DFT results

| Compound | Symmetry | Method | Calculated band gap by G0W0 [eV] |
|---|---|---|---|
| Sn<sub>2</sub>CdHgLi<sub>4</sub>S<sub>8</sub> | P1, No. 1 | G0W0@r2SCAN | 3.30 |
| CuRb<sub>5</sub>Sb<sub>2</sub> | R-3m, No. 166 | G0W0@r2SCAN | 1.71 |